{"formula": "a-InGaZnO4 at a low density of 4.75 g/cm³", "case": "Zn atom (bonded to 4 O; to 5 O without the defect; 1.85 Å from the defect) at an O vacancy (charge 0; the missing O was bonded to 2 In, 1 Ga and 1 Zn; nearest metals Zn at 1.8 Å, Ga at 1.9 Å, In at 2.6 Å, In at 2.6 Å and Ga at 3.3 Å)", "xc": "LAK on r²SCAN geometries", "remark": "such values missed their lab check; a learned potential made the glass", "⁶⁷Zn C_Q [MHz]": 16.4}